Al₂Ca₃F₂O₁₃Si₃Ti [P1̄] by DFT-r2SCAN → volumetric mass density 3.47 g/cc, E_hull (compound itself excluded from the hull) 4 meV/atom, cohesive energy of the solid 6.35 eV atom⁻¹
CdGaAsS [Pca21] by r²SCAN+rVV10 → volumetric mass density 5.08 g/cc, E_hull (compound itself excluded from the hull) 19 meV/atom, cohesive energy of the solid 3.21 eV atom⁻¹
Zr3Pd15Si2 [P4/mmm] by DFT-r2SCAN → magnetic moment per atom 0.00 μB per atom
Co₄GaMn₃ [Imm2] by DFT-r2SCAN → heat of formation -0.12 eV atom⁻¹
O₇Tb₂Zr₂ [Fd3̄m] by DFT-r2SCAN → cell volume per atom 13.2 Å3/atom
AgInMgSe₃(512̄) surface [Cm] by r²SCAN+rVV10 → surface energy σ 0.52 J/m2
orthorhombic LaInO3 [Pnma], neutral La vacancy, La-rich by DFT-r2SCAN → defect formation energy 12.80 eV
Sr2AlGe3 [P3m1] by DFT-r2SCAN → shear modulus 32 GPa, tensile modulus 80 GPa
Fe₄Si₇Ta₄(100) surface [I4/mmm] by DFT-r2SCAN → work function 4.93 eV
AsHf₂Zr(110) surface [P4₂/n] by DFT-r2SCAN → r2SCAN E_ads(NH₃, molecular) -1.07 eV
MnNi4Ga3 [R-3m] by r²SCAN, harmonic → lowest zone-center optical phonon frequency from r2SCAN (imaginary modes shown as negative) 82 cm-1, ω_max(Γ) (r2SCAN, no LO-TO splitting) 251 cm-1, DFT (r2SCAN) frequency of the lowest-lying period-doubling lattice mode (imaginary taken as negative) 51 cm-1, phonon ω_min (r2SCAN, negative if imaginary, else 0) 0 cm-1, highest phonon frequency calculated with r2SCAN 267 cm-1, mean phonon wavenumber at the r²SCAN level 170 cm-1
Co₅Ga₃ [Cmmm] by DFT-r2SCAN → cell volume per atom 11.6 Å3/atom